DFT results

1. SrAl (R-3m), (11-20) surface, 8.9 Å film: DFT-r2SCAN γ_surf 0.73 J m⁻²
2. In4ZnP4S (11-20) surface (R3m, rhombohedral), t_film = 8.2 Å: WC (remark: doubtful: it includes the strain energy of another functional's geometry) γ_surf 0.63 J m⁻²
3. Au3Sc (100) surface (Pmmn, orthorhombic), t_film = 4.8 Å: DFT-PBEsol γ_surf 1.14 J m⁻²
4. Sn2CuAu (10-10) surface (P-3m1, trigonal), t_film = 7.3 Å: DFT (LDA) (remark: doubtful: it includes the strain energy of another functional's geometry) γ_surf 1.07 J m⁻²
5. Sn2Ga3AgCa3 (10-10) surface (P-62m, hexagonal), t_film = 6.3 Å: MACE-MPA-0 (machine-learned potential) γ_surf 0.70 J m⁻²
6. InNiPtHf (110) surface (F-43m, cubic), t_film = 4.5 Å: MACE-MPA-0 (machine-learned potential) γ_surf 1.12 J m⁻²
7. InAu3Mg4 (10-10) surface (R-3m, rhombohedral), t_film = 6.8 Å: HISS (remark: doubtful: it includes the strain energy of another functional's geometry) γ_surf 0.87 J m⁻²
8. Ga2Cs2As2O (110) surface (C2/m, monoclinic), t_film = 7.6 Å: DFT (LDA) (remark: doubtful: it includes the strain energy of another functional's geometry) γ_surf 0.45 J m⁻²